Calculated properties

Q: What does mBEEF give for AuAg4 (space group I4/m) (at 2.5 GPa)?
A: The density of states N(E) averaged over approximately E<sub>F</sub> ± 0.2 eV is 0.251 states/eV per atom.